First-principles data

[DFT (r2SCAN)] vanadium oxide V5O12 (#1): cell parameter a = 4.874 angstrom, b = 5.241 angstrom, length of lattice vector c = 7.337 angstrom
[DFT (r2SCAN)] sodium zinc arsenate (#82): cell parameter a = 5.071 angstrom, length of lattice vector c = 7.779 angstrom
[DFT (r2SCAN)] zinc-blende ZnO, Pd on the Zn site (Pd_Zn), 1/16 substitution: cell parameter a = 4.576 angstrom, avg. dopant–NN distance (4 neighbors) = 2.153 angstrom, ΔV/V (per-atom volumes) = 1.510 %
[DFT (r2SCAN)] rubidium potassium palladium fluoride Rb2KPdF6 (#87): cell parameter a = 6.162 angstrom, length of lattice vector c = 9.437 angstrom
[DFT (r2SCAN)] Y4GaTeSe2 (P2/m), Sn substituting for Ga, 1 in 4: cell parameter a = 7.246 angstrom, b = 4.188 angstrom, length of lattice vector c = 7.343 angstrom, avg. dopant–NN distance (6 neighbors) = 3.006 angstrom, ΔV/V (per-atom volumes) = 1.066 %
[r2SCAN+D3(BJ)] Sn4PtS8Se2 (P3m1), Bi substituting for Se (next to 3 Pt), 1 in 6: cell parameter a = 3.690 angstrom, length of lattice vector c = 28.96 angstrom, avg. dopant–NN distance (3 neighbors) = 2.718 angstrom, ΔV/V (per-atom volumes) = 0.152 %
[DFT (r2SCAN)] Sn2Si5CGe6 (#1), In on the Sn site (In_Sn) (site 1 of 2), 1/6 substitution: cell parameter a = 5.557 angstrom, b = 6.718 angstrom, length of lattice vector c = 8.768 angstrom, average distance from the dopant site to its nearest neighbor = 2.293 angstrom, ΔV/V (per-atom volumes) = 0.003 %
[DFT (r2SCAN)] Na2Pb2S3 (P-1): cell parameter a = 4.305 angstrom, b = 7.098 angstrom, length of lattice vector c = 7.342 angstrom
[DFT (r2SCAN)] half-Heusler TiPtGe (F-43m), Pd substituting for Ge, 1 in 8: cell parameter a = 5.963 angstrom, avg. dopant–NN distance (4 neighbors) = 2.677 angstrom, ΔV/V (per-atom volumes) = 0.787 %
[DFT (r2SCAN)] ordered Ge1.5Si1.5C2 (#44), P on the Ge site (P_Ge) (site 1 of 3), 1/15 substitution: cell parameter a = 3.263 angstrom, b = 3.294 angstrom, length of lattice vector c = 23.72 angstrom, avg. dopant–NN distance (4 neighbors) = 1.843 angstrom, ΔV/V (per-atom volumes) = -0.819 %
[DFT (r2SCAN)] C3NH5Br, I on the Br site (I_Br) in a sheet, 1/4 substitution: cell parameter a = 5.686 angstrom, b = 9.011 angstrom, height difference Δz between the highest and lowest atoms = 4.113 angstrom, avg. dopant–NN distance (3 neighbors) = 2.443 angstrom, relative change in area per atom = 2.488 %
[DFT (r2SCAN)] Ga7As2Sb5 (#119), Ge on the Sb site (Ge_Sb) (site 3 of 3), 1/10 substitution: cell parameter a = 4.212 angstrom, length of lattice vector c = 41.95 angstrom, avg. dopant–NN distance (4 neighbors) = 2.456 angstrom, ΔV/V (per-atom volumes) = -1.654 %
[DFT (r2SCAN)] NiAuTe4 (P2/m), As substituting for Au, 1 in 4: cell parameter a = 5.284 angstrom, b = 3.988 angstrom, length of lattice vector c = 7.203 angstrom, avg. dopant–NN distance (6 neighbors) = 2.874 angstrom, ΔV/V (per-atom volumes) = -3.307 %
[DFT (r2SCAN)] YCrPt6 (P4/mmm): cell parameter a = 3.995 angstrom, length of lattice vector c = 8.045 angstrom
[DFT (r2SCAN)] NbFeIrNi (Pmmm), Pt substituting for Ni, 1 in 8: cell parameter a = 3.780 angstrom, b = 3.787 angstrom, length of lattice vector c = 3.791 angstrom, avg. dopant–NN distance (12 neighbors) = 2.719 angstrom, ΔV/V (per-atom volumes) = 1.273 %
[DFT (r2SCAN)] Fe5Co4 intermetallic (#139): cell parameter a = 8.529 angstrom, length of lattice vector c = 2.823 angstrom, volumetric mass density = 8.326 g/cm^3, avg. NN distance r_NN = 2.443 angstrom, minimum nearest-neighbour distance = 2.441 angstrom